DFT results

Interstitial silver in 2H-Se2W was studied in r2SCAN+rVV10, where its shortest Ag–Se bond length, q = +1 equals 2.63 Å and its shortest Ag–Se bond length, q = 0 equals 2.63 Å.